DFT results

Compound; Case; Method; Remark; Result
vacuum-separated ZrO2 (001) slab containing 3 cation planes and constructed from the non-centrosymmetric orthorhombic structure (space group Pca2_1); polar c axis, bare surfaces; HSE06 on r²SCAN+rVV10 geometries; "not checked against measurements; it may have no barrier to the lower form; only metastable; the k-mesh can miss a band edge"; "electron affinity E_vac − EC (bulk EC, surface with positive bound polarization charge) 1.42 eV; electron affinity χ of the negatively poled surface, referenced to the bulk conduction band minimum 3.88 eV"
substrate-free Hf0.5Zr0.5O2 film 8 cation layers thick, cut parallel to the (112) plane of the tetragonal P42/nmc crystal; planes indexed in a 3.6 × 3.6 × 5.2 Å lattice, alternating hafnium and zirconium planes, NH replacing oxygen at 1 site(s) per 37 Å² on each face; HSE06 on r²SCAN+rVV10 geometries; "not checked against measurements; it may have no barrier to the lower form; sensitive to the arrangement of H; only metastable; the k-mesh can miss a band edge"; χ (bulk CBM, two-surface average) 1.27 eV
free-standing SnO2(110) (α-PbO2-type parent phase, Pbcn, No. 60, thickness of 4 cation layers); planes indexed using lattice constants 4.7, 5.7, 5.2 Å, after adsorption of 2 HF on each face of the 39 Å² cell; one-shot HSE06 on r²SCAN+rVV10 orbitals and geometries; "not checked against measurements; sensitive to the arrangement of H; the k-mesh can miss a band edge"; χ (bulk CBM, two-surface average) 6.61 eV
unsupported 6-cation-layer slab model of the (100) surface of cubic fluorite CeO2 (Fm-3m); O-to-N exchange at 3:2, 1× per face per 29 Å² cell; one-shot HSE06 on r²SCAN+rVV10 orbitals and geometries; "not checked against measurements; one-shot gaps come out too wide in this compound; the k-mesh can miss a band edge"; χ (bulk CBM, two-surface average) 1.73 eV
isolated slab with 6 metal-atom layers built from bulk P21/c ZrO2 in the (-111) orientation; 1 substitutional Sr (Zr site, second cation layer) and 1 V_O per 44 Å² supercell, clean slab; one-shot HSE06 on r²SCAN+rVV10 orbitals and geometries; "not checked against measurements; includes a move of the O vacancy to the surface; the k-mesh can miss a band edge"; surface electron affinity on the side of the slab closer to the dopants 2.00 eV
vacuum-separated HfO2 (011) slab containing 8 cation planes and constructed from the non-centrosymmetric orthorhombic structure (space group Pca2_1); polar axis [001], replacements of 3 O by 2 N, 1 per side per 37 Å² cell; HSE06 on r²SCAN+rVV10 geometries; "not checked against measurements; the k-mesh can miss a band edge"; "EA of the positively polarized surface 1.78 eV; EA of the negatively polarized surface 2.53 eV"
freestanding (01-12)-oriented α-Al2O3 (corundum structure, R-3c) film 8 cation layers thick; indices w.r.t. 4.8×4.8×13.0 Å cell, O swapped for 2 Cl on both sides, 1× per side per 24 Å²; r²SCAN+rVV10; "not checked against measurements; the k-mesh can miss a band edge"; χ (bulk CBM, two-surface average) 1.92 eV